SiSe15O32 [Cm] was studied in HSE06+D3, where its atomic volume equals 14.0 A^3/atom. Within DFT (r2SCAN), a tetragonal Si3V5(101) slab is found to have a surface energy of 2.45 J/m2. Within DFT (r2SCAN), a BaCa11O16Sr4(001) slab [I4/mmm] is found to have a surface energy of 1.46 J/m2. A Sb interstitial defect (Sb_i) in orthorhombic O4SnW was studied in the study of a defect (r2SCAN, against HSE06's band edges), where its defect formation energy for a midgap Fermi level, minimized over the allowed atomic chemical potentials equals 1.18 eV and its midgap interstitial formation energy E_form relative to the elemental phase equals 1.14 eV. Within r2SCAN+rVV10, the (0001) surface of Na6LiBa2 [P-3m1] is found to have a surface energy of 0.24 J/m2. rhombohedral CsGeI3 was studied in r2SCAN+rVV10, where its bulk elastic modulus equals 14 GPa. Within RPA on RPBE's orbitals, for r2SCAN's lowest face, WZn3 [Pm-3m] is found to have a surface formation energy calculated within the random-phase approximation (RPA) of 2.15 J/m2. a rhombohedral Fe17Y2(10-11) slab [R-3m] was studied in DFT (r2SCAN) (remark: on (10−11), with the saddle 0.10 eV below the gas), where its dissociative adsorption barrier of gas-phase N2 (r2SCAN) equals 0.00 eV.